Relaxed structures from a DFT study of the Nb vacancy on Nb/Si-terminated C40 NbSi2(11-20)

They can include metastable forms and reference structures, such as a clean host or a free molecule. Learned potentials proposed many of the starting structures, and made any amorphous part.

A slab (Nb23Si48), relaxed in r2SCAN with the first 24 atoms held:
71
Lattice="6.5819 -8.3039 0 6.5819 8.3039 0 0 0 23" pbc="T T F"
Si 5.485 -5.468 6.5
Si 5.485 -2.836 6.5
Nb 5.485 0 6.5
Nb 12.067 0 6.5
Si 5.485 2.836 6.5
Si 5.485 5.468 6.5
Si 7.679 -3.494 7.64
Si 3.291 3.494 7.64
Si 9.873 3.494 7.64
Si 7.679 4.81 7.64
Nb 7.679 -6.228 7.699
Nb 3.291 -2.076 7.699
Nb 9.873 -2.076 7.699
Nb 7.679 2.076 7.699
Si 1.097 -0.658 7.757
Si 7.679 -0.658 7.757
Si 3.291 0.658 7.757
Si 9.873 0.658 7.757
Nb 5.485 -4.152 8.897
Si 5.485 -1.316 8.897
Si 12.067 -1.316 8.897
Si 5.485 1.316 8.897
Si 12.067 1.316 8.897
Nb 5.485 4.152 8.897
Si 3.301 -0.654 9.997
Si 9.872 -0.66 9.976
Si 1.097 0.666 9.981
Si 7.678 0.655 9.996
Si 7.688 -4.803 10.117
Si 3.278 -3.486 10.095
Si 9.845 -3.478 10.066
Nb 7.661 -2.068 10.11
Nb 3.295 2.083 10.082
Nb 9.877 2.083 10.075
Si 7.692 3.487 10.089
Nb 7.68 6.231 10.091
Si 5.465 -5.455 11.328
Si 5.489 -2.841 11.346
Nb 5.498 -0.015 11.347
Nb 12.067 0.008 11.307
Si 5.464 2.855 11.32
Si 5.507 5.462 11.311
Nb 9.884 -2.049 12.379
Nb 7.686 2.054 12.434
Si 3.261 3.54 12.407
Si 9.847 3.479 12.429
Si 7.675 4.786 12.422
Nb 7.701 -6.231 12.456
Si 7.678 -3.489 12.473
Nb 3.249 -2.073 12.47
Si 1.097 -0.64 12.53
Si 3.295 0.661 12.55
Si 9.861 0.652 12.513
Si 7.697 -0.658 12.628
Si 5.508 -6.941 13.747
Nb 5.432 -4.177 13.683
Si 12.069 -1.378 13.685
Nb 5.458 4.181 13.682
Si 5.511 -1.454 13.756
Si 5.473 1.411 13.757
Si 9.858 -0.764 14.73
Si 7.566 0.653 14.716
Nb 3.181 2.18 14.741
Nb 7.759 6.234 14.747
Si 7.667 -4.714 14.81
Si 9.771 -3.274 14.768
Si 3.335 -0.581 14.759
Si 1.119 0.628 14.754
Nb 9.767 1.994 14.76
Si 7.683 3.46 14.829
Si 3.231 -3.54 14.869

A slab (Nb23Si48), relaxed in r2SCAN with the first 24 atoms held:
71
Lattice="6.5819 -8.3039 0 6.5819 8.3039 0 0 0 23" pbc="T T F"
Si 5.485 -5.468 6.5
Si 5.485 -2.836 6.5
Nb 5.485 0 6.5
Nb 12.067 0 6.5
Si 5.485 2.836 6.5
Si 5.485 5.468 6.5
Si 7.679 -3.494 7.64
Si 3.291 3.494 7.64
Si 9.873 3.494 7.64
Si 7.679 4.81 7.64
Nb 7.679 -6.228 7.699
Nb 3.291 -2.076 7.699
Nb 9.873 -2.076 7.699
Nb 7.679 2.076 7.699
Si 1.097 -0.658 7.757
Si 7.679 -0.658 7.757
Si 3.291 0.658 7.757
Si 9.873 0.658 7.757
Nb 5.485 -4.152 8.897
Si 5.485 -1.316 8.897
Si 12.067 -1.316 8.897
Si 5.485 1.316 8.897
Si 12.067 1.316 8.897
Nb 5.485 4.152 8.897
Si 7.701 -4.834 10.046
Si 3.302 -0.658 9.997
Si 9.887 -0.665 9.992
Si 1.1 0.654 9.971
Si 7.684 0.664 9.975
Si 3.28 -3.494 10.097
Si 9.87 -3.48 10.104
Nb 7.676 -2.076 10.086
Nb 3.308 2.071 10.098
Nb 9.888 2.063 10.124
Si 7.7 3.482 10.085
Nb 7.681 6.218 10.079
Si 5.472 -5.422 11.317
Si 5.481 -2.807 11.306
Nb 5.511 0.004 11.35
Nb 12.063 0.038 11.309
Si 5.484 2.852 11.337
Si 5.5 5.456 11.299
Si 7.67 -3.597 12.279
Nb 7.675 -6.268 12.406
Nb 9.864 -2.125 12.445
Si 7.786 -0.607 12.425
Si 3.266 3.469 12.443
Si 9.873 3.502 12.443
Si 7.668 4.803 12.413
Nb 3.256 -2.072 12.481
Si 1.098 -0.668 12.485
Nb 7.701 2.061 12.453
Si 3.308 0.666 12.569
Si 9.908 0.629 12.672
Si 5.5 6.914 13.603
Nb 5.512 -4.084 13.677
Si 5.409 -1.291 13.722
Nb 5.459 4.213 13.69
Si 5.502 -6.859 13.792
Si 5.57 1.375 13.884
Si 7.696 -2.151 14.389
Si 1.077 0.599 14.705
Nb 7.717 6.24 14.728
Si 3.223 -3.523 14.849
Si 9.688 -3.529 14.773
Si 3.281 -0.6 14.81
Si 7.741 0.697 14.8
Nb 3.175 2.145 14.768
Nb 9.814 2.155 14.777
Si 7.686 3.486 14.844
Si 7.517 -5.086 14.863

A slab (Nb23Si48), relaxed in r2SCAN with the first 24 atoms held:
71
Lattice="6.5819 -8.3039 0 6.5819 8.3039 0 0 0 23" pbc="T T F"
Si 5.485 -5.468 6.5
Si 5.485 -2.836 6.5
Nb 5.485 0 6.5
Nb 12.067 0 6.5
Si 5.485 2.836 6.5
Si 5.485 5.468 6.5
Si 7.679 -3.494 7.64
Si 3.291 3.494 7.64
Si 9.873 3.494 7.64
Si 7.679 4.81 7.64
Nb 7.679 -6.228 7.699
Nb 3.291 -2.076 7.699
Nb 9.873 -2.076 7.699
Nb 7.679 2.076 7.699
Si 1.097 -0.658 7.757
Si 7.679 -0.658 7.757
Si 3.291 0.658 7.757
Si 9.873 0.658 7.757
Nb 5.485 -4.152 8.897
Si 5.485 -1.316 8.897
Si 12.067 -1.316 8.897
Si 5.485 1.316 8.897
Si 12.067 1.316 8.897
Nb 5.485 4.152 8.897
Si 9.86 -3.463 10.043
Si 3.29 -0.664 9.984
Si 9.87 -0.654 9.979
Si 1.089 0.656 9.98
Si 7.669 0.657 9.989
Si 7.689 -4.826 10.081
Si 3.276 -3.48 10.115
Nb 7.672 -2.082 10.091
Nb 3.293 2.075 10.077
Nb 9.874 2.081 10.097
Si 7.696 3.493 10.087
Nb 7.67 6.231 10.096
Si 5.482 -5.462 11.317
Si 5.493 -2.853 11.314
Nb 5.457 0.01 11.34
Nb 12.061 -0.02 11.312
Si 5.493 2.832 11.287
Si 5.496 5.46 11.311
Si 3.303 3.589 12.241
Si 7.688 -3.512 12.422
Nb 9.852 -2.068 12.444
Si 9.859 3.487 12.446
Si 7.676 4.787 12.409
Nb 7.71 -6.229 12.461
Nb 3.279 -2.111 12.514
Si 7.662 -0.68 12.528
Si 3.245 0.612 12.455
Si 9.87 0.646 12.538
Nb 7.69 2.05 12.486
Si 1.125 -0.635 12.557
Si 11.994 1.469 13.646
Nb 5.488 -4.148 13.687
Si 5.52 -1.412 13.681
Nb 5.473 4.134 13.652
Si 5.497 1.305 13.754
Si 5.454 6.877 13.816
Si 3.369 2.351 14.339
Nb 7.758 -2.212 14.74
Nb 7.772 6.253 14.703
Si 9.873 -0.648 14.811
Si 7.649 0.516 14.782
Si 0.7 0.593 14.816
Nb 9.751 2.057 14.768
Si 7.694 3.524 14.849
Si 3.241 -3.527 14.885
Si 10.002 -3.3 14.892
Si 7.75 -5.141 14.984

A slab (Nb23Si48), relaxed in r2SCAN with the first 24 atoms held:
71
Lattice="6.5819 -8.3039 0 6.5819 8.3039 0 0 0 23" pbc="T T F"
Si 5.485 -5.468 6.5
Si 5.485 -2.836 6.5
Nb 5.485 0 6.5
Nb 12.067 0 6.5
Si 5.485 2.836 6.5
Si 5.485 5.468 6.5
Si 7.679 -3.494 7.64
Si 3.291 3.494 7.64
Si 9.873 3.494 7.64
Si 7.679 4.81 7.64
Nb 7.679 -6.228 7.699
Nb 3.291 -2.076 7.699
Nb 9.873 -2.076 7.699
Nb 7.679 2.076 7.699
Si 1.097 -0.658 7.757
Si 7.679 -0.658 7.757
Si 3.291 0.658 7.757
Si 9.873 0.658 7.757
Nb 5.485 -4.152 8.897
Si 5.485 -1.316 8.897
Si 12.067 -1.316 8.897
Si 5.485 1.316 8.897
Si 12.067 1.316 8.897
Nb 5.485 4.152 8.897
Si 7.692 -4.838 10.043
Si 3.3 -0.659 9.989
Si 9.884 -0.66 9.976
Si 1.098 0.649 9.975
Si 7.679 0.665 9.983
Si 3.274 -3.491 10.084
Si 9.863 -3.476 10.085
Nb 7.68 -2.071 10.091
Nb 3.296 2.079 10.089
Nb 9.881 2.073 10.097
Si 7.694 3.481 10.116
Nb 7.674 6.222 10.095
Si 5.477 -5.452 11.306
Si 5.479 -2.833 11.287
Nb 5.515 -0.013 11.34
Nb 12.073 0.021 11.313
Si 5.473 2.854 11.317
Si 5.484 5.46 11.317
Si 7.671 -3.592 12.252
Nb 7.694 -6.251 12.428
Si 3.276 3.5 12.429
Si 9.876 3.527 12.398
Si 7.694 4.825 12.442
Nb 3.284 -2.051 12.471
Nb 9.844 -2.074 12.489
Si 1.103 -0.658 12.527
Si 7.719 -0.609 12.478
Si 3.307 0.673 12.521
Si 9.82 0.662 12.521
Nb 7.683 2.121 12.52
Si 5.577 6.813 13.641
Nb 5.501 -4.131 13.653
Si 5.475 -1.318 13.746
Si 5.448 1.411 13.689
Nb 5.487 4.156 13.688
Si 5.538 -6.849 13.845
Si 7.622 -2.339 14.371
Si 10.376 -0.383 14.713
Nb 9.793 2.118 14.699
Nb 3.202 2.173 14.748
Si 3.281 -3.501 14.831
Si 3.327 -0.545 14.768
Si 1.096 0.632 14.807
Nb 7.799 6.244 14.768
Si 7.554 -5.028 14.876
Si 9.743 -3.446 14.868
Si 7.722 3.53 14.894

A slab (Nb23Si48), relaxed in r2SCAN with the first 24 atoms held:
71
Lattice="6.5819 -8.3039 0 6.5819 8.3039 0 0 0 23" pbc="T T F"
Si 5.485 -5.468 6.5
Si 5.485 -2.836 6.5
Nb 5.485 0 6.5
Nb 12.067 0 6.5
Si 5.485 2.836 6.5
Si 5.485 5.468 6.5
Si 7.679 -3.494 7.64
Si 3.291 3.494 7.64
Si 9.873 3.494 7.64
Si 7.679 4.81 7.64
Nb 7.679 -6.228 7.699
Nb 3.291 -2.076 7.699
Nb 9.873 -2.076 7.699
Nb 7.679 2.076 7.699
Si 1.097 -0.658 7.757
Si 7.679 -0.658 7.757
Si 3.291 0.658 7.757
Si 9.873 0.658 7.757
Nb 5.485 -4.152 8.897
Si 5.485 -1.316 8.897
Si 12.067 -1.316 8.897
Si 5.485 1.316 8.897
Si 12.067 1.316 8.897
Nb 5.485 4.152 8.897
Si 7.67 0.71 9.916
Si 7.696 -4.87 10.038
Nb 7.688 -2.125 10.022
Si 3.304 -0.656 9.989
Si 9.895 -0.656 9.985
Si 1.092 0.647 10.004
Si 3.293 -3.49 10.114
Si 9.873 -3.51 10.112
Nb 3.311 2.065 10.096
Si 7.711 3.503 10.087
Nb 7.678 6.229 10.089
Nb 9.899 2.055 10.159
Si 5.495 -5.468 11.341
Si 5.503 -2.836 11.295
Nb 5.486 0.005 11.319
Si 5.471 2.856 11.321
Si 5.485 5.474 11.333
Nb 12.037 0.015 11.385
Si 7.851 -0.611 11.974
Si 7.696 -3.611 12.226
Nb 7.707 2.14 12.417
Si 3.305 3.486 12.44
Si 7.725 4.852 12.412
Nb 7.733 -6.25 12.45
Nb 9.841 -2.098 12.528
Nb 3.332 -2.019 12.461
Si 9.909 3.571 12.463
Si 1.099 -0.676 12.553
Si 3.333 0.657 12.577
Si 9.928 0.725 12.771
Nb 5.581 -4.125 13.671
Si 5.5 1.47 13.719
Nb 5.503 4.156 13.657
Si 5.519 -6.809 13.825
Si 5.489 -1.419 13.922
Si 12.035 -1.374 13.88
Nb 7.741 0.029 14.269
Si 7.706 -2.517 14.374
Si 7.843 3.507 14.61
Si 1.077 0.572 14.739
Si 3.398 -3.442 14.845
Si 3.325 -0.609 14.839
Nb 3.238 2.103 14.779
Nb 7.814 6.167 14.76
Si 7.632 -4.999 14.963
Si 9.874 -3.526 15.001
Si 9.929 -1.139 15.132

A slab (Nb23Si48), relaxed in r2SCAN with the first 24 atoms held:
71
Lattice="6.5819 -8.3039 0 6.5819 8.3039 0 0 0 23" pbc="T T F"
Si 5.485 -5.468 6.5
Si 5.485 -2.836 6.5
Nb 5.485 0 6.5
Nb 12.067 0 6.5
Si 5.485 2.836 6.5
Si 5.485 5.468 6.5
Si 7.679 -3.494 7.64
Si 3.291 3.494 7.64
Si 9.873 3.494 7.64
Si 7.679 4.81 7.64
Nb 7.679 -6.228 7.699
Nb 3.291 -2.076 7.699
Nb 9.873 -2.076 7.699
Nb 7.679 2.076 7.699
Si 1.097 -0.658 7.757
Si 7.679 -0.658 7.757
Si 3.291 0.658 7.757
Si 9.873 0.658 7.757
Nb 5.485 -4.152 8.897
Si 5.485 -1.316 8.897
Si 12.067 -1.316 8.897
Si 5.485 1.316 8.897
Si 12.067 1.316 8.897
Nb 5.485 4.152 8.897
Si 3.299 -0.693 9.931
Si 9.856 -3.437 10.041
Si 9.873 -0.64 9.993
Si 1.071 0.662 9.972
Si 7.671 0.659 9.991
Nb 3.278 2.118 10.034
Si 7.674 -4.806 10.126
Si 3.265 -3.501 10.085
Nb 7.662 -2.062 10.104
Nb 9.877 2.076 10.093
Si 7.68 3.488 10.118
Nb 7.658 6.237 10.146
Si 5.479 -5.47 11.333
Si 5.514 -2.857 11.331
Nb 5.498 -0.015 11.316
Si 5.467 2.833 11.293
Si 5.475 5.452 11.335
Nb 12.063 -0.015 11.361
Si 3.194 0.684 12.045
Si 3.268 3.614 12.241
Nb 3.297 -2.129 12.407
Nb 9.857 -2.021 12.44
Si 9.822 3.476 12.423
Nb 7.702 -6.206 12.546
Si 7.691 -3.474 12.457
Si 1.132 -0.715 12.517
Nb 7.63 2.019 12.468
Si 7.643 4.737 12.471
Si 7.642 -0.665 12.584
Si 9.857 0.687 12.561
Nb 5.483 -4.16 13.688
Nb 5.371 4.098 13.676
Si 5.397 -6.787 13.764
Si 5.444 -1.439 13.805
Si 5.454 1.361 13.941
Si 5.432 6.685 14.015
Nb 3.111 -0.091 14.293
Si 3.235 2.495 14.422
Si 3.158 -3.456 14.648
Si 0.455 0.062 14.704
Nb 7.751 -2.078 14.803
Si 9.887 -0.56 14.794
Si 7.641 0.614 14.833
Nb 9.709 2.173 14.788
Si 7.558 3.469 14.843
Si 7.757 -4.669 14.893
Si 9.957 -3.22 14.948

A slab (Nb23Si48), relaxed in r2SCAN with the first 24 atoms held:
71
Lattice="6.5819 -8.3039 0 6.5819 8.3039 0 0 0 23" pbc="T T F"
Si 5.485 -5.468 6.5
Si 5.485 -2.836 6.5
Nb 5.485 0 6.5
Nb 12.067 0 6.5
Si 5.485 2.836 6.5
Si 5.485 5.468 6.5
Si 7.679 -3.494 7.64
Si 3.291 3.494 7.64
Si 9.873 3.494 7.64
Si 7.679 4.81 7.64
Nb 7.679 -6.228 7.699
Nb 3.291 -2.076 7.699
Nb 9.873 -2.076 7.699
Nb 7.679 2.076 7.699
Si 1.097 -0.658 7.757
Si 7.679 -0.658 7.757
Si 3.291 0.658 7.757
Si 9.873 0.658 7.757
Nb 5.485 -4.152 8.897
Si 5.485 -1.316 8.897
Si 12.067 -1.316 8.897
Si 5.485 1.316 8.897
Si 12.067 1.316 8.897
Nb 5.485 4.152 8.897
Si 7.667 0.69 9.931
Si 7.704 -4.86 10.033
Nb 7.679 -2.118 10.049
Si 3.307 -0.654 9.993
Si 9.889 -0.659 9.963
Si 1.098 0.648 9.993
Si 3.288 -3.463 10.068
Si 9.874 -3.494 10.141
Nb 3.315 2.065 10.11
Nb 9.884 2.059 10.136
Si 7.698 3.498 10.075
Nb 7.676 6.225 10.088
Si 5.502 -5.466 11.305
Si 5.491 -2.834 11.308
Nb 5.488 0.013 11.339
Si 5.466 2.859 11.341
Si 5.483 5.482 11.325
Nb 12.042 0.026 11.358
Si 7.822 -0.651 12.052
Si 7.677 -3.632 12.256
Si 9.908 3.602 12.311
Nb 7.71 -6.282 12.428
Nb 7.724 2.143 12.397
Si 7.695 4.831 12.426
Nb 3.319 -2.051 12.489
Si 1.117 -0.689 12.504
Si 3.28 3.456 12.475
Nb 9.851 -2.139 12.576
Si 9.882 0.608 12.634
Si 3.337 0.655 12.588
Nb 5.52 -4.167 13.691
Nb 5.464 4.19 13.688
Si 5.546 6.898 13.674
Si 5.558 -6.936 13.776
Si 5.51 1.503 13.773
Si 5.469 -1.413 13.986
Nb 7.697 0.121 14.307
Si 7.69 -2.495 14.416
Si 9.825 2.241 14.504
Si 1.075 0.532 14.726
Nb 3.182 2.071 14.809
Si 7.761 3.469 14.784
Nb 7.796 6.142 14.76
Si 7.558 -5.085 14.936
Si 9.746 -3.641 14.909
Si 3.414 -3.34 14.933
Si 3.317 -0.627 14.869

A slab (Nb23Si48), relaxed in r2SCAN with the first 24 atoms held:
71
Lattice="6.5819 -8.3039 0 6.5819 8.3039 0 0 0 23" pbc="T T F"
Si 5.485 -5.468 6.5
Si 5.485 -2.836 6.5
Nb 5.485 0 6.5
Nb 12.067 0 6.5
Si 5.485 2.836 6.5
Si 5.485 5.468 6.5
Si 7.679 -3.494 7.64
Si 3.291 3.494 7.64
Si 9.873 3.494 7.64
Si 7.679 4.81 7.64
Nb 7.679 -6.228 7.699
Nb 3.291 -2.076 7.699
Nb 9.873 -2.076 7.699
Nb 7.679 2.076 7.699
Si 1.097 -0.658 7.757
Si 7.679 -0.658 7.757
Si 3.291 0.658 7.757
Si 9.873 0.658 7.757
Nb 5.485 -4.152 8.897
Si 5.485 -1.316 8.897
Si 12.067 -1.316 8.897
Si 5.485 1.316 8.897
Si 12.067 1.316 8.897
Nb 5.485 4.152 8.897
Si 3.304 -0.653 10.003
Si 9.869 -0.66 9.982
Si 1.11 0.66 9.983
Si 7.667 0.653 10.003
Si 7.697 -4.836 10.09
Si 3.266 -3.493 10.068
Si 9.862 -3.475 10.102
Nb 7.661 -2.074 10.117
Nb 3.313 2.077 10.127
Nb 9.88 2.084 10.066
Si 7.703 3.488 10.068
Nb 7.674 6.215 10.061
Si 5.487 -5.458 11.3
Si 5.436 -2.835 11.29
Nb 12.073 0.014 11.291
Si 5.526 2.849 11.302
Si 5.485 5.461 11.298
Nb 5.484 -0.002 11.389
Si 7.552 -3.493 12.28
Nb 3.262 -2.078 12.435
Si 1.11 -0.705 12.429
Si 9.869 0.703 12.447
Nb 7.71 2.075 12.433
Si 3.406 3.433 12.369
Si 9.881 3.514 12.384
Si 7.674 4.79 12.378
Nb 7.694 -6.253 12.458
Nb 9.858 -2.065 12.482
Si 7.679 -0.597 12.71
Si 3.292 0.588 12.733
Nb 5.461 -4.236 13.686
Si 12.129 -1.241 13.682
Si 12.024 1.288 13.714
Nb 5.52 4.246 13.683
Si 5.528 -1.608 13.789
Si 5.441 1.617 13.764
Nb 8.783 -3.985 14.34
Si 9.517 -0.515 14.627
Si 1.474 0.492 14.625
Nb 9.802 2.096 14.721
Nb 7.724 6.195 14.72
Si 3.262 -3.512 14.811
Si 7.476 0.852 14.834
Si 7.703 3.501 14.81
Si 3.481 -0.879 14.854
Si 7.082 -5.788 15.139
Si 10.659 -2.435 15.254

A slab (Nb23Si48), relaxed in r2SCAN with the first 24 atoms held:
71
Lattice="6.5819 -8.3039 0 6.5819 8.3039 0 0 0 23" pbc="T T F"
Si 5.485 -5.468 6.5
Si 5.485 -2.836 6.5
Nb 5.485 0 6.5
Nb 12.067 0 6.5
Si 5.485 2.836 6.5
Si 5.485 5.468 6.5
Si 7.679 -3.494 7.64
Si 3.291 3.494 7.64
Si 9.873 3.494 7.64
Si 7.679 4.81 7.64
Nb 7.679 -6.228 7.699
Nb 3.291 -2.076 7.699
Nb 9.873 -2.076 7.699
Nb 7.679 2.076 7.699
Si 1.097 -0.658 7.757
Si 7.679 -0.658 7.757
Si 3.291 0.658 7.757
Si 9.873 0.658 7.757
Nb 5.485 -4.152 8.897
Si 5.485 -1.316 8.897
Si 12.067 -1.316 8.897
Si 5.485 1.316 8.897
Si 12.067 1.316 8.897
Nb 5.485 4.152 8.897
Si 3.29 -0.67 9.984
Si 9.879 -0.661 9.984
Si 1.098 0.67 9.984
Si 7.673 0.661 9.985
Si 7.695 -4.822 10.093
Si 3.275 -3.482 10.093
Si 9.856 -3.486 10.077
Nb 7.676 -2.077 10.083
Nb 3.305 2.076 10.11
Nb 9.876 2.077 10.083
Si 7.696 3.486 10.077
Nb 7.665 6.228 10.11
Si 5.463 -5.451 11.32
Si 5.507 -2.852 11.32
Nb 5.478 0.004 11.315
Nb 12.074 -0.004 11.315
Si 5.501 2.876 11.334
Si 5.47 5.428 11.334
Nb 7.684 -6.229 12.436
Si 7.707 -3.517 12.413
Nb 3.286 -2.075 12.436
Nb 9.848 -2.06 12.425
Nb 7.704 2.06 12.425
Si 9.845 3.517 12.413
Si 1.11 -0.67 12.528
Si 7.679 -0.67 12.524
Si 3.278 0.67 12.528
Si 9.873 0.67 12.524
Si 3.373 3.497 12.539
Si 7.597 4.806 12.54
Nb 5.485 -4.152 13.665
Si 5.466 -1.352 13.712
Si 5.471 1.374 13.672
Si 12.086 1.353 13.713
Si 5.498 6.931 13.672
Si 9.831 -3.572 14.702
Nb 7.723 -2.092 14.745
Si 3.274 -0.635 14.743
Si 9.861 -0.626 14.727
Si 1.113 0.635 14.743
Si 7.691 0.626 14.727
Nb 9.829 2.093 14.745
Si 7.721 3.573 14.703
Si 7.703 -4.807 14.806
Si 3.267 -3.497 14.806
Nb 3.231 2.06 14.776
Nb 7.739 6.244 14.776

A slab (Nb23Si48), relaxed in r2SCAN with the first 24 atoms held:
71
Lattice="6.5819 -8.3039 0 6.5819 8.3039 0 0 0 23" pbc="T T F"
Si 5.485 -5.468 6.5
Si 5.485 -2.836 6.5
Nb 5.485 0 6.5
Nb 12.067 0 6.5
Si 5.485 2.836 6.5
Si 5.485 5.468 6.5
Si 7.679 -3.494 7.64
Si 3.291 3.494 7.64
Si 9.873 3.494 7.64
Si 7.679 4.81 7.64
Nb 7.679 -6.228 7.699
Nb 3.291 -2.076 7.699
Nb 9.873 -2.076 7.699
Nb 7.679 2.076 7.699
Si 1.097 -0.658 7.757
Si 7.679 -0.658 7.757
Si 3.291 0.658 7.757
Si 9.873 0.658 7.757
Nb 5.485 -4.152 8.897
Si 5.485 -1.316 8.897
Si 12.067 -1.316 8.897
Si 5.485 1.316 8.897
Si 12.067 1.316 8.897
Nb 5.485 4.152 8.897
Si 9.851 -3.47 10.046
Si 3.286 -0.664 9.975
Si 9.87 -0.655 9.971
Si 1.083 0.664 9.992
Si 7.668 0.658 9.997
Si 7.681 -4.824 10.104
Si 3.269 -3.482 10.085
Nb 7.662 -2.071 10.098
Nb 3.293 2.076 10.086
Nb 9.871 2.086 10.079
Si 7.69 3.494 10.097
Nb 7.664 6.241 10.124
Si 5.47 -5.456 11.299
Si 5.486 -2.852 11.337
Nb 5.458 -0.004 11.35
Nb 12.07 -0.038 11.309
Si 5.489 2.807 11.306
Si 5.498 5.422 11.317
Si 3.3 3.597 12.279
Nb 7.688 -6.179 12.445
Si 7.704 -3.469 12.443
Nb 9.877 -2.036 12.406
Si 3.184 0.606 12.425
Si 9.884 3.501 12.413
Si 7.679 4.802 12.443
Nb 3.268 -2.061 12.453
Si 9.872 0.667 12.485
Nb 7.713 2.071 12.481
Si 7.662 -0.666 12.569
Si 1.061 -0.629 12.673
Si 12.052 1.389 13.602
Nb 5.511 -4.213 13.69
Si 5.561 1.291 13.721
Nb 5.458 4.084 13.677
Si 5.468 6.858 13.792
Si 5.4 -1.376 13.884
Si 3.274 2.151 14.389
Si 9.893 -0.599 14.706
Nb 9.835 2.063 14.728
Si 7.864 -4.774 14.772
Si 3.284 -3.486 14.844
Nb 7.795 -2.144 14.768
Si 3.229 -0.697 14.799
Si 7.689 0.6 14.81
Si 7.747 3.522 14.849
Nb 7.738 6.148 14.777
Si 10.035 -3.217 14.863

A slab (Nb23Si48), relaxed in r2SCAN with the first 24 atoms held:
71
Lattice="6.5819 -8.3039 0 6.5819 8.3039 0 0 0 23" pbc="T T F"
Si 5.485 -5.468 6.5
Si 5.485 -2.836 6.5
Nb 5.485 0 6.5
Nb 12.067 0 6.5
Si 5.485 2.836 6.5
Si 5.485 5.468 6.5
Si 7.679 -3.494 7.64
Si 3.291 3.494 7.64
Si 9.873 3.494 7.64
Si 7.679 4.81 7.64
Nb 7.679 -6.228 7.699
Nb 3.291 -2.076 7.699
Nb 9.873 -2.076 7.699
Nb 7.679 2.076 7.699
Si 1.097 -0.658 7.757
Si 7.679 -0.658 7.757
Si 3.291 0.658 7.757
Si 9.873 0.658 7.757
Nb 5.485 -4.152 8.897
Si 5.485 -1.316 8.897
Si 12.067 -1.316 8.897
Si 5.485 1.316 8.897
Si 12.067 1.316 8.897
Nb 5.485 4.152 8.897
Si 3.303 -0.653 10.003
Si 9.86 -0.66 9.983
Si 1.101 0.66 9.982
Si 7.666 0.653 10.003
Si 7.69 -4.829 10.102
Si 3.266 -3.489 10.068
Si 9.855 -3.467 10.09
Nb 7.657 -2.077 10.127
Nb 3.309 2.074 10.118
Nb 9.878 2.089 10.061
Si 7.703 3.492 10.068
Nb 7.672 6.22 10.066
Si 5.485 -5.461 11.298
Si 5.443 -2.849 11.301
Nb 12.061 -0.013 11.291
Si 5.534 2.835 11.291
Si 5.483 5.458 11.3
Nb 5.486 0.002 11.39
Si 3.418 3.492 12.283
Si 7.562 -3.435 12.367
Nb 3.259 -2.075 12.433
Si 1.101 -0.703 12.446
Si 9.86 0.705 12.429
Nb 7.708 2.078 12.435
Si 9.878 3.513 12.378
Si 7.67 4.79 12.383
Nb 7.693 -6.238 12.482
Nb 9.857 -2.051 12.459
Si 7.678 -0.587 12.732
Si 3.29 0.596 12.71
Nb 5.45 -4.247 13.683
Si 12.11 -1.285 13.714
Si 12.005 1.244 13.683
Nb 5.509 4.237 13.686
Si 5.529 -1.618 13.765
Si 5.441 1.609 13.787
Nb 8.77 -4.308 14.34
Si 9.495 -0.492 14.624
Si 1.457 0.514 14.628
Nb 9.827 2.109 14.72
Nb 7.749 6.207 14.72
Si 3.267 -3.501 14.81
Si 3.495 -0.854 14.835
Si 7.708 3.512 14.81
Si 7.487 0.879 14.854
Si 10.475 -2.512 15.143
Si 6.9 -5.867 15.252

A slab (Nb23Si48), relaxed in r2SCAN with the first 24 atoms held:
71
Lattice="6.5819 -8.3039 0 6.5819 8.3039 0 0 0 23" pbc="T T F"
Si 5.485 -5.468 6.5
Si 5.485 -2.836 6.5
Nb 5.485 0 6.5
Nb 12.067 0 6.5
Si 5.485 2.836 6.5
Si 5.485 5.468 6.5
Si 7.679 -3.494 7.64
Si 3.291 3.494 7.64
Si 9.873 3.494 7.64
Si 7.679 4.81 7.64
Nb 7.679 -6.228 7.699
Nb 3.291 -2.076 7.699
Nb 9.873 -2.076 7.699
Nb 7.679 2.076 7.699
Si 1.097 -0.658 7.757
Si 7.679 -0.658 7.757
Si 3.291 0.658 7.757
Si 9.873 0.658 7.757
Nb 5.485 -4.152 8.897
Si 5.485 -1.316 8.897
Si 12.067 -1.316 8.897
Si 5.485 1.316 8.897
Si 12.067 1.316 8.897
Nb 5.485 4.152 8.897
Si 3.298 -0.661 10.002
Si 9.87 -0.667 9.99
Si 1.1 0.658 9.98
Si 7.686 0.657 10.002
Si 7.695 -4.801 10.109
Si 3.283 -3.482 10.102
Si 9.854 -3.466 10.096
Nb 7.657 -2.06 10.128
Nb 3.297 2.075 10.076
Nb 9.883 2.071 10.1
Si 7.697 3.488 10.081
Nb 7.679 6.227 10.087
Si 5.476 -5.433 11.303
Nb 12.057 0.015 11.273
Si 5.477 2.857 11.316
Si 5.495 5.457 11.29
Si 5.487 -2.839 11.358
Nb 5.508 -0.014 11.354
Nb 7.699 -6.24 12.423
Nb 9.888 -2.091 12.422
Nb 7.683 2.071 12.414
Si 3.285 3.486 12.371
Si 9.849 3.487 12.437
Si 7.678 4.8 12.417
Si 7.682 -3.521 12.482
Nb 3.243 -2.061 12.478
Si 3.299 0.653 12.549
Si 1.052 -0.654 12.556
Si 7.706 -0.661 12.632
Si 9.88 0.644 12.626
Si 5.51 -6.906 13.664
Nb 5.433 -4.169 13.675
Si 12.024 -1.363 13.668
Nb 5.482 4.17 13.675
Si 5.522 -1.429 13.752
Si 5.542 1.342 13.819
Si 9.69 -3.541 14.551
Si 7.767 0.665 14.702
Nb 3.2 2.147 14.716
Si 7.597 -4.883 14.842
Si 3.27 -0.6 14.773
Si 1.102 0.664 14.799
Nb 9.883 2.083 14.808
Si 7.726 3.451 14.81
Nb 7.665 6.227 14.768
Si 3.21 -3.514 14.863
Si 12.118 -0.006 15.655
